r²SCAN predicts that diffusion of W along the Σ3 (112) symmetric tilt grain boundary with a [1-10] tilt axis in bcc Mo (remark: this method missed its lab check) has a Q along [1-10] (formation + migration) of 4.30 eV, a Q along [11-1] (formation + migration) of 4.03 eV, an activation energy in the easiest direction minus the bulk value of -0.69 eV and a lowest grain-boundary diffusion activation energy relative to bulk, including the segregation energy of -0.68 eV. GGA-PBEsol gives Ga diffusion in bulk fcc Cu (remark: the same calculation in r2SCAN missed its lab check) a sum of migration energy and any defect formation energy of 1.97 eV.